| Crystal | Symmetry | Functional | Remark | Result | measured |
|---|---|---|---|---|---|
| gittinsite (CaZrSi2O7) | - | HSE06 | - | 300 K lattice thermal conductivity (LTC) along a from the Peierls–Boltzmann equation using HSE06 3.36 W m⁻¹ K⁻¹; κph,b (300 K, HSE06 BTE) 2.65 W m⁻¹ K⁻¹; c-axis κl at room temperature obtained by solving the BTE at the HSE06 level 4.13 W m⁻¹ K⁻¹; phonon mean free path at 50% cumulative lattice thermal conductivity at room temperature (BTE, HSE06) 7.1 nm; orientation-averaged phonon thermal conductivity at room temperature excluding phonon-isotope scattering (BTE with the HSE06 hybrid functional) 3.37 W m⁻¹ K⁻¹; relative weight of the four-phonon channel in the scattering of phonons that carry heat, from HSE06-based Boltzmann transport at room temperature 20.5 % | - |
| EuGd2S4 | I-42d | HSE06 | without scattering by spins, k-mesh untested | 300 K lattice thermal conductivity (LTC) along a from the Peierls–Boltzmann equation using HSE06 1.51 W m⁻¹ K⁻¹; κph,b (300 K, HSE06 BTE) 1.51 W m⁻¹ K⁻¹; c-axis κl at room temperature obtained by solving the BTE at the HSE06 level 1.36 W m⁻¹ K⁻¹; orientation-averaged phonon thermal conductivity at room temperature excluding phonon-isotope scattering (BTE with the HSE06 hybrid functional) 1.46 W m⁻¹ K⁻¹; phonon thermal conductivity in the direction of highest conductivity at room temperature from HSE06 Boltzmann transport calculations 1.51 W m⁻¹ K⁻¹ | - |
| CaV4O10 | Pmm2 | HSE06 | without scattering by spins | 300 K lattice thermal conductivity (LTC) along a from the Peierls–Boltzmann equation using HSE06 6.26 W m⁻¹ K⁻¹; κph,b (300 K, HSE06 BTE) 3.87 W m⁻¹ K⁻¹; c-axis κl at room temperature obtained by solving the BTE at the HSE06 level 1.53 W m⁻¹ K⁻¹; orientation-averaged phonon thermal conductivity at room temperature excluding phonon-isotope scattering (BTE with the HSE06 hybrid functional) 3.90 W m⁻¹ K⁻¹; phonon thermal conductivity in the direction of highest conductivity at room temperature from HSE06 Boltzmann transport calculations 6.26 W m⁻¹ K⁻¹ | - |
| MgCd7O8 | P3m1 | HSE06 | - | 300 K lattice thermal conductivity (LTC) along a from the Peierls–Boltzmann equation using HSE06 9.34 W m⁻¹ K⁻¹; κph,b (300 K, HSE06 BTE) 9.34 W m⁻¹ K⁻¹; c-axis κl at room temperature obtained by solving the BTE at the HSE06 level 11.71 W m⁻¹ K⁻¹; phonon mean free path at 50% cumulative lattice thermal conductivity at room temperature (BTE, HSE06) 74.4 nm; orientation-averaged phonon thermal conductivity at room temperature excluding phonon-isotope scattering (BTE with the HSE06 hybrid functional) 10.53 W m⁻¹ K⁻¹; relative weight of the four-phonon channel in the scattering of phonons that carry heat, from HSE06-based Boltzmann transport at room temperature 12.0 % | - |
| Ca2SF2 | P-3m1 | HSE06 | - | 300 K lattice thermal conductivity (LTC) along a from the Peierls–Boltzmann equation using HSE06 4.71 W m⁻¹ K⁻¹; κph,b (300 K, HSE06 BTE) 4.71 W m⁻¹ K⁻¹; c-axis κl at room temperature obtained by solving the BTE at the HSE06 level 6.06 W m⁻¹ K⁻¹; phonon mean free path at 50% cumulative lattice thermal conductivity at room temperature (BTE, HSE06) 11.5 nm; orientation-averaged phonon thermal conductivity at room temperature excluding phonon-isotope scattering (BTE with the HSE06 hybrid functional) 5.20 W m⁻¹ K⁻¹; relative weight of the four-phonon channel in the scattering of phonons that carry heat, from HSE06-based Boltzmann transport at room temperature 13.5 % | - |
| CuGeON | Pmc21 | HSE06 | - | 300 K lattice thermal conductivity (LTC) along a from the Peierls–Boltzmann equation using HSE06 32.20 W m⁻¹ K⁻¹; κph,b (300 K, HSE06 BTE) 24.41 W m⁻¹ K⁻¹; c-axis κl at room temperature obtained by solving the BTE at the HSE06 level 27.87 W m⁻¹ K⁻¹; phonon mean free path at 50% cumulative lattice thermal conductivity at room temperature (BTE, HSE06) 93.4 nm; orientation-averaged phonon thermal conductivity at room temperature excluding phonon-isotope scattering (BTE with the HSE06 hybrid functional) 29.51 W m⁻¹ K⁻¹; relative weight of the four-phonon channel in the scattering of phonons that carry heat, from HSE06-based Boltzmann transport at room temperature 11.9 % | - |
| MgGeAs2 | I-42d | HSE06 | - | 300 K lattice thermal conductivity (LTC) along a from the Peierls–Boltzmann equation using HSE06 14.98 W m⁻¹ K⁻¹; κph,b (300 K, HSE06 BTE) 14.98 W m⁻¹ K⁻¹; c-axis κl at room temperature obtained by solving the BTE at the HSE06 level 17.21 W m⁻¹ K⁻¹; phonon mean free path at 50% cumulative lattice thermal conductivity at room temperature (BTE, HSE06) 175.4 nm; orientation-averaged phonon thermal conductivity at room temperature excluding phonon-isotope scattering (BTE with the HSE06 hybrid functional) 16.09 W m⁻¹ K⁻¹; relative weight of the four-phonon channel in the scattering of phonons that carry heat, from HSE06-based Boltzmann transport at room temperature 9.9 % | - |
| wurtzite AlN | P63mc | HSE06 | - | 300 K lattice thermal conductivity (LTC) along a from the Peierls–Boltzmann equation using HSE06 343.39 W m⁻¹ K⁻¹; κph,b (300 K, HSE06 BTE) 343.39 W m⁻¹ K⁻¹; c-axis κl at room temperature obtained by solving the BTE at the HSE06 level 312.02 W m⁻¹ K⁻¹; phonon mean free path at 50% cumulative lattice thermal conductivity at room temperature (BTE, HSE06) 260.1 nm; orientation-averaged phonon thermal conductivity at room temperature excluding phonon-isotope scattering (BTE with the HSE06 hybrid functional) 333.25 W m⁻¹ K⁻¹; relative weight of the four-phonon channel in the scattering of phonons that carry heat, from HSE06-based Boltzmann transport at room temperature 2.1 % | thermal conductivity 170 W/(m K) (packaging ceramic), thermal conductivity 285 W/(m K) (hexagonal) |
| lanthanum(III) tungstate (La2W3O12) | C2/c | HSE06 | - | 300 K lattice thermal conductivity (LTC) along a from the Peierls–Boltzmann equation using HSE06 2.08 W m⁻¹ K⁻¹; κph,b (300 K, HSE06 BTE) 1.70 W m⁻¹ K⁻¹; c-axis κl at room temperature obtained by solving the BTE at the HSE06 level 1.72 W m⁻¹ K⁻¹; phonon mean free path at 50% cumulative lattice thermal conductivity at room temperature (BTE, HSE06) 17.9 nm; orientation-averaged phonon thermal conductivity at room temperature excluding phonon-isotope scattering (BTE with the HSE06 hybrid functional) 1.83 W m⁻¹ K⁻¹; relative weight of the four-phonon channel in the scattering of phonons that carry heat, from HSE06-based Boltzmann transport at room temperature 10.5 % | - |
| magnesium metagermanate ilmenite | - | HSE06 | - | 300 K lattice thermal conductivity (LTC) along a from the Peierls–Boltzmann equation using HSE06 17.60 W m⁻¹ K⁻¹; κph,b (300 K, HSE06 BTE) 17.60 W m⁻¹ K⁻¹; c-axis κl at room temperature obtained by solving the BTE at the HSE06 level 13.68 W m⁻¹ K⁻¹; phonon mean free path at 50% cumulative lattice thermal conductivity at room temperature (BTE, HSE06) 62.3 nm; orientation-averaged phonon thermal conductivity at room temperature excluding phonon-isotope scattering (BTE with the HSE06 hybrid functional) 16.72 W m⁻¹ K⁻¹; relative weight of the four-phonon channel in the scattering of phonons that carry heat, from HSE06-based Boltzmann transport at room temperature 3.0 % | - |
| ScAsO3 | R3m | HSE06 | - | 300 K lattice thermal conductivity (LTC) along a from the Peierls–Boltzmann equation using HSE06 13.92 W m⁻¹ K⁻¹; κph,b (300 K, HSE06 BTE) 13.92 W m⁻¹ K⁻¹; c-axis κl at room temperature obtained by solving the BTE at the HSE06 level 9.69 W m⁻¹ K⁻¹; phonon mean free path at 50% cumulative lattice thermal conductivity at room temperature (BTE, HSE06) 88.4 nm; orientation-averaged phonon thermal conductivity at room temperature excluding phonon-isotope scattering (BTE with the HSE06 hybrid functional) 12.51 W m⁻¹ K⁻¹; relative weight of the four-phonon channel in the scattering of phonons that carry heat, from HSE06-based Boltzmann transport at room temperature 7.8 % | - |
| Al4SiO8 | C2/m | HSE06 | - | 300 K lattice thermal conductivity (LTC) along a from the Peierls–Boltzmann equation using HSE06 17.25 W m⁻¹ K⁻¹; κph,b (300 K, HSE06 BTE) 42.67 W m⁻¹ K⁻¹; c-axis κl at room temperature obtained by solving the BTE at the HSE06 level 22.50 W m⁻¹ K⁻¹; phonon mean free path at 50% cumulative lattice thermal conductivity at room temperature (BTE, HSE06) 49.3 nm; orientation-averaged phonon thermal conductivity at room temperature excluding phonon-isotope scattering (BTE with the HSE06 hybrid functional) 28.28 W m⁻¹ K⁻¹; relative weight of the four-phonon channel in the scattering of phonons that carry heat, from HSE06-based Boltzmann transport at room temperature 3.4 % | - |
| LiFeGe2O6 | C2/c | HSE06 | without scattering by spins | 300 K lattice thermal conductivity (LTC) along a from the Peierls–Boltzmann equation using HSE06 4.45 W m⁻¹ K⁻¹; κph,b (300 K, HSE06 BTE) 4.26 W m⁻¹ K⁻¹; c-axis κl at room temperature obtained by solving the BTE at the HSE06 level 7.20 W m⁻¹ K⁻¹; orientation-averaged phonon thermal conductivity at room temperature excluding phonon-isotope scattering (BTE with the HSE06 hybrid functional) 5.55 W m⁻¹ K⁻¹; phonon thermal conductivity in the direction of highest conductivity at room temperature from HSE06 Boltzmann transport calculations 7.95 W m⁻¹ K⁻¹ | - |
| BeAl2SiN4 | I-42m | HSE06 | - | 300 K lattice thermal conductivity (LTC) along a from the Peierls–Boltzmann equation using HSE06 107.74 W m⁻¹ K⁻¹; κph,b (300 K, HSE06 BTE) 107.74 W m⁻¹ K⁻¹; c-axis κl at room temperature obtained by solving the BTE at the HSE06 level 126.75 W m⁻¹ K⁻¹; phonon mean free path at 50% cumulative lattice thermal conductivity at room temperature (BTE, HSE06) 135.3 nm; orientation-averaged phonon thermal conductivity at room temperature excluding phonon-isotope scattering (BTE with the HSE06 hybrid functional) 115.27 W m⁻¹ K⁻¹; relative weight of the four-phonon channel in the scattering of phonons that carry heat, from HSE06-based Boltzmann transport at room temperature 2.3 % | - |
| CuGa2AsTe2 | I-4m2 | HSE06 | - | 300 K lattice thermal conductivity (LTC) along a from the Peierls–Boltzmann equation using HSE06 13.80 W m⁻¹ K⁻¹; κph,b (300 K, HSE06 BTE) 13.80 W m⁻¹ K⁻¹; c-axis κl at room temperature obtained by solving the BTE at the HSE06 level 7.54 W m⁻¹ K⁻¹; phonon mean free path at 50% cumulative lattice thermal conductivity at room temperature (BTE, HSE06) 105.9 nm; orientation-averaged phonon thermal conductivity at room temperature excluding phonon-isotope scattering (BTE with the HSE06 hybrid functional) 12.04 W m⁻¹ K⁻¹; relative weight of the four-phonon channel in the scattering of phonons that carry heat, from HSE06-based Boltzmann transport at room temperature 14.7 % | - |
| rhodium diarsenide (RhAs2) | P21/c | HSE06 | - | 300 K lattice thermal conductivity (LTC) along a from the Peierls–Boltzmann equation using HSE06 31.99 W m⁻¹ K⁻¹; κph,b (300 K, HSE06 BTE) 35.93 W m⁻¹ K⁻¹; c-axis κl at room temperature obtained by solving the BTE at the HSE06 level 34.67 W m⁻¹ K⁻¹; phonon mean free path at 50% cumulative lattice thermal conductivity at room temperature (BTE, HSE06) 103.6 nm; orientation-averaged phonon thermal conductivity at room temperature excluding phonon-isotope scattering (BTE with the HSE06 hybrid functional) 33.42 W m⁻¹ K⁻¹; relative weight of the four-phonon channel in the scattering of phonons that carry heat, from HSE06-based Boltzmann transport at room temperature 3.8 % | - |
| mercury sulfide (HgS) | P63mc | HSE06 | k-mesh untested | 300 K lattice thermal conductivity (LTC) along a from the Peierls–Boltzmann equation using HSE06 1.66 W m⁻¹ K⁻¹; κph,b (300 K, HSE06 BTE) 1.66 W m⁻¹ K⁻¹; c-axis κl at room temperature obtained by solving the BTE at the HSE06 level 2.02 W m⁻¹ K⁻¹; orientation-averaged phonon thermal conductivity at room temperature excluding phonon-isotope scattering (BTE with the HSE06 hybrid functional) 1.79 W m⁻¹ K⁻¹; phonon thermal conductivity in the direction of highest conductivity at room temperature from HSE06 Boltzmann transport calculations 2.02 W m⁻¹ K⁻¹ | - |
| CdNi2O4 | I41/amd | HSE06 | without scattering by spins | 300 K lattice thermal conductivity (LTC) along a from the Peierls–Boltzmann equation using HSE06 13.91 W m⁻¹ K⁻¹; κph,b (300 K, HSE06 BTE) 13.91 W m⁻¹ K⁻¹; c-axis κl at room temperature obtained by solving the BTE at the HSE06 level 7.41 W m⁻¹ K⁻¹; orientation-averaged phonon thermal conductivity at room temperature excluding phonon-isotope scattering (BTE with the HSE06 hybrid functional) 12.04 W m⁻¹ K⁻¹; HSE06 lattice thermal conductivity along the most conductive direction at room temperature 13.91 W m⁻¹ K⁻¹ | - |
| Ba3MoN3 | P63/m | HSE06 | without scattering by electrons; metallic, and in good metals electrons carry most of the heat; the lattice part leaves out scattering by electrons, so may be too high | 300 K lattice thermal conductivity (LTC) along a from the Peierls–Boltzmann equation using HSE06 1.42 W m⁻¹ K⁻¹; κph,b (300 K, HSE06 BTE) 1.42 W m⁻¹ K⁻¹; c-axis κl at room temperature obtained by solving the BTE at the HSE06 level 3.32 W m⁻¹ K⁻¹; orientation-averaged phonon thermal conductivity at room temperature excluding phonon-isotope scattering (BTE with the HSE06 hybrid functional) 2.06 W m⁻¹ K⁻¹; phonon thermal conductivity in the direction of highest conductivity at room temperature from HSE06 Boltzmann transport calculations 3.32 W m⁻¹ K⁻¹ | - |
| Gd3AlO | Pm-3m | HSE06 | without scattering by electrons or spins, k-mesh untested; metallic, and in good metals electrons carry most of the heat; the lattice part leaves out scattering by electrons, so may be too high | 300 K lattice thermal conductivity (LTC) along a from the Peierls–Boltzmann equation using HSE06 7.32 W m⁻¹ K⁻¹; κph,b (300 K, HSE06 BTE) 7.32 W m⁻¹ K⁻¹; c-axis κl at room temperature obtained by solving the BTE at the HSE06 level 7.32 W m⁻¹ K⁻¹; orientation-averaged phonon thermal conductivity at room temperature excluding phonon-isotope scattering (BTE with the HSE06 hybrid functional) 7.46 W m⁻¹ K⁻¹; phonon thermal conductivity in the direction of highest conductivity at room temperature from HSE06 Boltzmann transport calculations 7.32 W m⁻¹ K⁻¹ | - |
| Ca4GeO6 | R-3c | HSE06 | - | 300 K lattice thermal conductivity (LTC) along a from the Peierls–Boltzmann equation using HSE06 4.16 W m⁻¹ K⁻¹; κph,b (300 K, HSE06 BTE) 4.16 W m⁻¹ K⁻¹; c-axis κl at room temperature obtained by solving the BTE at the HSE06 level 6.25 W m⁻¹ K⁻¹; phonon mean free path at 50% cumulative lattice thermal conductivity at room temperature (BTE, HSE06) 16.7 nm; orientation-averaged phonon thermal conductivity at room temperature excluding phonon-isotope scattering (BTE with the HSE06 hybrid functional) 4.90 W m⁻¹ K⁻¹; relative weight of the four-phonon channel in the scattering of phonons that carry heat, from HSE06-based Boltzmann transport at room temperature 7.4 % | - |
| wurtz-stannite Li2CdSnS4 | - | HSE06 | - | 300 K lattice thermal conductivity (LTC) along a from the Peierls–Boltzmann equation using HSE06 8.15 W m⁻¹ K⁻¹; κph,b (300 K, HSE06 BTE) 3.53 W m⁻¹ K⁻¹; c-axis κl at room temperature obtained by solving the BTE at the HSE06 level 6.21 W m⁻¹ K⁻¹; phonon mean free path at 50% cumulative lattice thermal conductivity at room temperature (BTE, HSE06) 97.8 nm; orientation-averaged phonon thermal conductivity at room temperature excluding phonon-isotope scattering (BTE with the HSE06 hybrid functional) 6.13 W m⁻¹ K⁻¹; relative weight of the four-phonon channel in the scattering of phonons that carry heat, from HSE06-based Boltzmann transport at room temperature 11.5 % | - |
| LaHfSbO6 | P312 | HSE06 | - | 300 K lattice thermal conductivity (LTC) along a from the Peierls–Boltzmann equation using HSE06 7.03 W m⁻¹ K⁻¹; κph,b (300 K, HSE06 BTE) 7.03 W m⁻¹ K⁻¹; c-axis κl at room temperature obtained by solving the BTE at the HSE06 level 4.78 W m⁻¹ K⁻¹; phonon mean free path at 50% cumulative lattice thermal conductivity at room temperature (BTE, HSE06) 33.4 nm; orientation-averaged phonon thermal conductivity at room temperature excluding phonon-isotope scattering (BTE with the HSE06 hybrid functional) 6.30 W m⁻¹ K⁻¹; relative weight of the four-phonon channel in the scattering of phonons that carry heat, from HSE06-based Boltzmann transport at room temperature 4.5 % | - |
| Ga2Al4O9 | P-3c1 | HSE06 | - | 300 K lattice thermal conductivity (LTC) along a from the Peierls–Boltzmann equation using HSE06 14.30 W m⁻¹ K⁻¹; κph,b (300 K, HSE06 BTE) 14.30 W m⁻¹ K⁻¹; c-axis κl at room temperature obtained by solving the BTE at the HSE06 level 17.19 W m⁻¹ K⁻¹; phonon mean free path at 50% cumulative lattice thermal conductivity at room temperature (BTE, HSE06) 78.7 nm; orientation-averaged phonon thermal conductivity at room temperature excluding phonon-isotope scattering (BTE with the HSE06 hybrid functional) 15.40 W m⁻¹ K⁻¹; relative weight of the four-phonon channel in the scattering of phonons that carry heat, from HSE06-based Boltzmann transport at room temperature 3.4 % | - |